DFT results

With RPBE//rev-vdW-DF2, we obtain for the elementary step CHC* + * → C2* + H* on CoSi2(111) with Si termination an activation barrier from the adsorbed reactant of 1.44 eV. With RPBE//rev-vdW-DF2, we obtain for Al(CH3)2F* dissociation into Al(CH3)F* and CH3* on Mo(111) (remark: the saddle has no imaginary mode on a rigid slab) an activation barrier from the adsorbed reactant of 0.57 eV and an energy of the transition state relative to the gas-phase reactant of -1.40 eV. With r²SCAN+rVV10//rev-vdW-DF2, we obtain for the dissociation of MoO(NH)Cl2* into MoOCl2* and NH* on Mo/N-terminated β-Mo2N(001) (remark: the same calculation in rev-vdW-DF2 missed its lab check) an activation barrier from the adsorbed reactant of 1.48 eV. With rev-vdW-DF2, we obtain for the reaction Ni(iPr-amd)2* → Ni(CH3CH(CH2)NC(CH3)NCH(CH3)CH3)(iPr-amd)* + H* on Al/Ni-terminated NiAl(110) (iPr-amd: N,N'-diisopropylacetamidinate) (remark: this method missed its lab check) an activation barrier from the adsorbed reactant of 0.97 eV and an energy of the transition state relative to the gas-phase reactant of -1.10 eV. With r²SCAN+rVV10//rev-vdW-DF2, we obtain for surface decomposition of CH3CH2CH3* to CH3CH2CH2* + H* on the Al termination of θ-CuAl2(001) (remark: the same calculation in rev-vdW-DF2 missed its lab check) an activation barrier from the adsorbed reactant of 1.37 eV and an energy of the transition state relative to the gas-phase reactant of 1.09 eV. With r²SCAN+rVV10//rev-vdW-DF2, we obtain for the elementary step CH3Cl* + * → CH3* + Cl* on Ni(111) (remark: the same calculation in rev-vdW-DF2 missed its lab check) an activation barrier from the adsorbed reactant of 0.33 eV and an energy of the transition state relative to the gas-phase reactant of -0.26 eV. Calculations on the reaction CCHCHCCHC* → CCHCHC* + CHC* on Rh(111) precovered with 3.0 I per nm² (1.01 nm² cell) with RPBE//rev-vdW-DF2 yield an activation barrier from the adsorbed reactant of 1.81 eV, a reverse activation barrier from the separately adsorbed products of 1.55 eV and an energy of the transition state less that on the clean surface, both relative to the gas of 0.76 eV. Calculations on the splitting of CH3OH* into CH3* and OH* on the RuAl(100) surface with aluminum as the outermost layer with r²SCAN+rVV10//rev-vdW-DF2 (remark: the same calculation in rev-vdW-DF2 missed its lab check; a structure isn't fully relaxed) yield an activation barrier from the adsorbed reactant of 0.88 eV and an energy of the transition state relative to the gas-phase reactant of 0.03 eV. Calculations on dissociation of adsorbed O2 into 2 adsorbed O atoms on W(110) with r²SCAN+rVV10//rev-vdW-DF2 (remark: the same calculation in rev-vdW-DF2 missed its lab check; it probably has a faster way to split; the saddle is mainly another motion than the bond's breaking) yield an activation barrier from the adsorbed reactant of 0.09 eV and an energy of the transition state relative to the gas-phase reactant of -1.32 eV. Calculations on the elementary step HCHO* + * → CH2* + O* on NbSi2(10-12) with Si termination with r²SCAN+rVV10//rev-vdW-DF2 (remark: the same calculation in rev-vdW-DF2 missed its lab check; the surface itself rearranges) yield an activation barrier from the adsorbed reactant of 0.94 eV and an energy of the transition state relative to the gas-phase reactant of -1.17 eV. With optB88-vdW//rev-vdW-DF2, we obtain for AlHI_ad → AlH_ad + I_ad on Al-terminated γ-TiAl (110) (remark: the same calculation in rev-vdW-DF2 missed its lab check) an activation barrier from the adsorbed reactant of 0.13 eV. Calculations on the reaction SiHOC(CH3)(CHC(CH3)(O))* → acac* + SiH* on Cu(111) (acac: acetylacetonate) with optB88-vdW//rev-vdW-DF2 (remark: the same calculation in rev-vdW-DF2 missed its lab check) yield an activation barrier from the adsorbed reactant of 0.79 eV. With optB88-vdW//rev-vdW-DF2, we obtain for the reaction AlH(Cp)* → Al(Cp)* + H* on Al/Sc-terminated Al3Sc(111) (remark: the same calculation in rev-vdW-DF2 missed its lab check) an activation barrier from the adsorbed reactant of 0.25 eV. With RPBE//rev-vdW-DF2, we obtain for the reaction cyclo[CCCH2CH2CH(O)CCHCH2]* → CCHCH2CCCH2CH2CHO* on Ir(211) an activation barrier from the adsorbed reactant of 0.86 eV. With r²SCAN+rVV10//rev-vdW-DF2, we obtain for *Al(C2H5)2F → *Al(C2H5)2 + *F on the Al/Ir-terminated IrAl(110) facet (remark: the same calculation in rev-vdW-DF2 missed its lab check) an activation barrier from the adsorbed reactant of 1.36 eV and an energy of the transition state relative to the gas-phase reactant of -1.28 eV. With rev-vdW-DF2, we obtain for the reaction CNH* → NH* + C* on N/Ti-terminated TiN(100) (remark: this method missed its lab check) an activation barrier from the adsorbed reactant of 1.56 eV.